r2SCAN predicts that monoclinic SrGaO (C2/m) has a net magnetization of 0.00 μB per atom.

r2SCAN predicts that orthorhombic HfSn2 (Cmcm) has a net magnetization of 0.00 μB per atom.

r²SCAN+rVV10 gives PdIn2Se4 (I4/m) a net magnetization of 0.00 μB per atom.

r2SCAN predicts that AlSi6 (Pmm2) has a net magnetization of 0.00 μB per atom.

r2SCAN gives trigonal InRuO3 (P31c) a net magnetization of 0.00 μB per atom.

r²SCAN+rVV10 gives triclinic ZrSnW2N6 (P1) a net magnetization of 0.00 μB per atom.

PBEsol predicts that monoclinic LiV3Mo6N12 (P21/c) has a net magnetization of 0.08 μB per atom.

r²SCAN+rVV10 gives Au2O3Se3S (P1) a net magnetization of 0.00 μB per atom.

r2SCAN predicts that tetragonal ErMo3 (P4/nmm) (remark: 4f moments left out) has a net magnetization of 0.00 μB per atom.

r2SCAN gives monoclinic SrSc2S4 (P21/m) a net magnetization of 0.00 μB per atom.

r²SCAN+rVV10 predicts that orthorhombic CsKAuBi (Ama2) has a net magnetization of 0.00 μB per atom.

PBEsol predicts that cubic CoN2 (Pa-3) has a net magnetization of 0.00 μB per atom.

r2SCAN predicts that tetragonal TiAg4 (I4/m) has a net magnetization of 0.00 μB per atom.

r2SCAN gives monoclinic CaNi3Se4 (C2/m) a net magnetization of 0.00 μB per atom.

r²SCAN+U+rVV10 gives orthorhombic Cu3PtO4 (Pmna) a net magnetization of 0.00 μB per atom.

HSE06 gives monoclinic NiFe2SiO6 (P21/c) (remark: the magnetic order is undecided) a net magnetization of 0.20 μB per atom.

r2SCAN predicts that triclinic AuGaGeO5 (P-1) has a net magnetization of 0.00 μB per atom.

r2SCAN gives monoclinic LaHfNbO5 (P21) a net magnetization of 0.00 μB per atom.

r²SCAN+rVV10 gives tetragonal TiCoNi2Sb4 (P4/mmm) (remark: the magnetic order is undecided) a net magnetization of 0.13 μB per atom.

r²SCAN+rVV10 gives alpha-TeO2 (P41212) a net magnetization of 0.00 μB per atom.

r2SCAN predicts that monoclinic Ca2Sc2O5 (P21/m) has a net magnetization of 0.00 μB per atom.

r2SCAN predicts that monoclinic Ba2SiTe4 (P21/m) has a net magnetization of 0.00 μB per atom.

r2SCAN gives rhombohedral AlBN2 (R-3m) a net magnetization of 0.00 μB per atom.

r2SCAN gives tetragonal Fe2Rh3Si (P4/mmm) (remark: the magnetic order is undecided) a net magnetization of 1.37 μB per atom.

r²SCAN+rVV10 predicts that orthorhombic FeP3N6 (Pna21) has a net magnetization of 0.00 μB per atom.

r²SCAN+rVV10 predicts that Bi2InTe3 (P3m1) has a net magnetization of 0.00 μB per atom.

r2SCAN predicts that tetragonal Cr2Ge (I4/mcm) has a net magnetization of 0.00 μB per atom.

r2SCAN gives monoclinic BiCu(CO3)2 (P21) a net magnetization of 0.00 μB per atom.

r2SCAN gives hexagonal ZrBeB (P63/mmc) a net magnetization of 0.00 μB per atom.

r2SCAN predicts that Ni2Mo6N9 (P63/mcm) has a net magnetization of 0.00 μB per atom.

r2SCAN gives Li2Mn2GaTe5 (P1) a net magnetization of 0.90 μB per atom.

r2SCAN gives BaInAlSi (I4/mmm) a net magnetization of 0.00 μB per atom.